Calculated properties

Q: What does hybrid DFT (HSE06) give for ZnLiKTe2 (I-4m2, no. 119)?
A: The calculated Eg (direct) is 2.48 eV.

Q: What does hybrid DFT (HSE06) give for CsBaInThTe5 (Cmc21)?
A: The calculated Eg (direct) is 1.55 eV.

Task: estimate the DFT (r2SCAN) result for NbMg2LuN4 (C2/c, no. 15).
Answer: calculated Eg (direct) 1.47 eV

Q: What does DFT (r2SCAN) give for V2CaO4 (P2_1/m, no. 11)?
A: The calculated Eg (direct) is 0.68 eV.
As measured, V2CaO4 (Pnma) has an optical gap of 0.07 eV (onset of optical conductivity, optical conductivity from reflectivity).